Computed values

Q: What does r²SCAN+rVV10 give for an isolated slab with 5 metal-atom layers built from bulk P42/nmc HfO2 in the (101) orientation (indices for (a, b, c) = (3.6, 3.6, 5.2) Å, 1 HF(ads) per 45 Å² on each side) (remark: not checked against measurements)?
A: The specific surface energy (mean of both faces, relative to the crystal and free HF at 0 K) is 0.67 J/m2, the formation energy relative to monoclinic P21/c bulk and gas-phase HF at 0 K is 314.2 meV per cation, the relative energy of the parent bulk polymorph, referenced to bulk monoclinic P21/c is 127.8 meV per cation and the E_ads per HF on the clean slab (negative if exothermic) is -2.480 eV.

Q: What does RPBE//rev-vdW-DF2 give for the (201) facet of orthorhombic titanium monosilicide (TiSi) (space group Pnma) (outer planes as cut: Si/TiSi/Ti/Ti at depths of 0.0/0.6/1.2/1.3 Å, axes: 6.5 × 3.6 × 5.0 Å) (remark: not checked against measurements)?
A: The specific surface energy is 2.15 J/m2.

Q: What does PBEsol on r²SCAN+rVV10 geometries give for a free-standing (101) film of 5 cation layers cut from tetragonal (P42/nmc) Hf0.5Zr0.5O2 (indexed on a 3.6 × 3.6 × 5.2 Å cell, Hf and Zr in alternate planes, at -3% biaxial strain, bare) (remark: not checked against measurements)?
A: The specific surface energy (mean of both faces, relative to the equally strained crystal) is 1.12 J/m2, the formation energy from unstrained monoclinic (P21/c) bulk is 405.1 meV per cation, the E_bulk(parent crystal, same strain) − E_bulk(monoclinic P21/c, unstrained) is 109.7 meV per cation and the E_vac(P+ face) − E_vac(P− face) is -0.52 eV.

Q: What does PBEsol on r²SCAN+rVV10 geometries give for a freestanding (101)-oriented monoclinic ZrO2 (P21/c) thin film with a thickness of 5 cation layers (clean surface) (remark: not checked against measurements)?
A: The specific surface energy (mean of both faces) is 1.60 J/m2, the ΔE vs. bulk monoclinic (P21/c) is 828.8 meV per cation and the magnitude of the vacuum-level step across the film is 0.00 eV.

Task: estimate the optB88-vdW//rev-vdW-DF2 result for the (211) facet of tetragonal niobium trialuminide (NbAl3) (space group I4/mmm) (outer planes as cut: Al/Al/Al/Nb at depths of 0.0/0.4/0.8/1.3 Å, axes: 3.8 × 3.8 × 8.6 Å) (remark: not checked against measurements).
Answer: specific surface energy (at mid-range chemical potentials) 1.75 J/m2

Task: estimate the r²SCAN on r²SCAN+rVV10 geometries result for the 4-cation-layer rutile (P42/mnm) GeO2(110) slab in vacuum (clean surface) (remark: not checked against measurements).
Answer: specific surface energy (mean of both faces) 1.16 J/m2, energy relative to bulk rutile (P42/mnm) 323.3 meV per cation and magnitude of the vacuum-level step across the film 0.00 eV

Q: What does r²SCAN on r²SCAN+rVV10 geometries give for a free-standing (210)-cut slab of Pbca TiO2 (brookite) containing 6 layers of metal atoms (indexing cell: 9.2 × 5.4 × 5.1 Å, adsorbates: none) (remark: not checked against measurements)?
A: The specific surface energy (mean of both faces) is 0.93 J/m2 and the magnitude of the vacuum-level step across the film is 0.02 eV.

Task: estimate the optB88-vdW//rev-vdW-DF2 result for the (210) facet of cubic scandium trialuminide (Al3Sc) (space group Pm-3m) (outer planes as cut: Al2/AlSc/Al2/AlSc at depths of 0.0/0.9/1.8/2.7 Å) (remark: not checked against measurements).
Answer: specific surface energy (at mid-range chemical potentials) 1.52 J/m2

Task: estimate the r²SCAN on r²SCAN+rVV10 geometries result for an isolated slab of 6 cation layers cleaved from bulk α-Al2O3 (corundum, R-3c) along the (11-20) plane (indexing cell: 4.8 × 4.8 × 13.0 Å, adsorbates: none) (remark: not checked against measurements).
Answer: specific surface energy (mean of both faces) 2.29 J/m2, energy relative to the bulk α (corundum, R-3c) phase 423.4 meV per cation and magnitude of the vacuum-level step across the film 0.00 eV

Q: What does rev-vdW-DF2 give for the (110) facet of tetragonal copper dialuminide (CuAl2) (space group I4/mcm) (outer planes as cut: Al2/Al/Cu2/Al at depths of 0.0/1.4/2.1/2.9 Å, axes: 6.0 × 6.0 × 4.9 Å) (remark: not checked against measurements)?
A: The specific surface energy (at mid-range chemical potentials) is 1.16 J/m2, the specific surface energy (Al-poor limit) is 1.18 J/m2 and the specific surface energy (Al-rich limit) is 1.14 J/m2.

Q: What does one-shot HSE06 on r²SCAN+rVV10 orbitals and geometries give for an isolated slab of 8 cation layers cleaved from bulk α-Ga2O3 (corundum, R-3c) along the (01-12) plane (indices for (a, b, c) = (5.0, 5.0, 13.4) Å, 1 HF(ads) per 27 Å² on each side) (remark: not checked against measurements)?
A: The specific surface energy (mean of both faces, relative to the crystal and free HF at 0 K) is 0.40 J/m2, the energy relative to the bulk β (C2/m) phase and free HF at 0 K is 155.6 meV per cation, the energy of the crystal that it was cut from relative to the bulk β (C2/m) phase is 72.4 meV per cation and the E_ads per HF on the clean slab (negative if exothermic) is -1.646 eV.